Calculated properties

Formula, Space group, Case, Method, Remark, Result, measured
C5H12S4, I-4, -, SCAN, -, electron effective mass m* 1.64 m_e, -
La2Pd4GaAl3, P-4m2, -2.4% uniaxial strain along [001], PET-OMAD-S (machine-learned potential), -, energy difference ΔE with respect to the unstrained lattice 0.217 meV/atom; uniaxial tensile stress (negative in compression) -0.312 GPa, -
Cr3Hf2Ta3C8, "P2/m, no. 10", -, DFT-PBEsol, -, net magnetic moment μ 0.29 μB/atom, -
MoIrCu4, "F-43m, no. 216", -, PET-OMAD-S (machine-learned potential), -, K0 223 GPa, -
NaHS (sodium hydrosulfide), "Cmme, no. 67", -, DSH, -, computed band gap Eg 5.72 eV, -
stannite copper cadmium germanium selenide, -, -, hybrid DFT (HSE06), -, computed min. direct gap 0.873 eV; median of the optical transition energies 4.524 eV, "band gap = 1.2 eV (α, stannite type)"
Co4IrPtNi2Al8, "Fmm2, no. 42", -, DFT-PBEsol, -, D(E) averaged from about 0.4 eV below to about 0.4 eV above EF 0.529 states/eV per atom; spin polarisation in the vicinity of the Fermi level 2.94 %; largest single-site spin moment (m_max) 0.366 Bohr magnetons, -
AgAu2InBi2, P-4m2, -, TM, -, D(E) averaged from about 0.2 eV below to about 0.2 eV above EF 0.389 states/eV per atom, -
Sb4MnSe8, "R-3m, no. 166", ε_biax = +2.4% in the (0001) plane, DFT-PBEsol, -, out-of-plane strain ε⊥ for the (0001) orientation -2.154 %, -
BaSrZn2Sn2, P-3m1, -, MACE-MPA-0 (machine-learned potential), -, E_f -0.52 eV atom⁻¹, -
SnSc2Se2Te2, "Imm2, no. 44", -, PET-MAD-S 1.6 (machine-learned potential), -, E_f -1.17 eV atom⁻¹, -
In3Al2PSb4, "C2, no. 5", ε_biax = -3% in the (001) plane, DFT (r2SCAN), doubtful: two programs disagree under PBEsol, electron effective mass m* 0.16 m_e, -
TiSnPtS6, "P3m1, no. 156", "(0001) plane strained biaxially by +1.6%, remaining dimensions unchanged", r2SCAN+rVV10, -, computed min. direct gap 0.594 eV, -
MnCo5Tl6, "Cmmm, no. 65", ε_biax = -1% in the (001) plane, PBEsol+DMFT, -, maximum dynamically screened moment of a d shell in the paramagnetic state 3.382 Bohr magnetons; largest instantaneous d-shell magnetic moment 3.540 Bohr magnetons, -
Ga5Sb3N7As, "P3m1, no. 156", -, r2SCAN+rVV10, -, density ρ 5.819 g/cm³; average distance from each atom to its closest neighbor 2.013 Å; lattice constant a 3.242 Å; unit-cell edge length c 27.81 Å; mean distance between the antimony site and the 4 closest atoms 2.430 Å, -
HfZrTi2Se8, -, "sheet, +1% uniaxial strain in its plane, at right angles to a shortest lattice vector", DFT-PBEsol, -, energy difference ΔE with respect to the unstrained lattice 0.631 meV/atom; uniaxial stress (tension positive) 0.694 N/m, -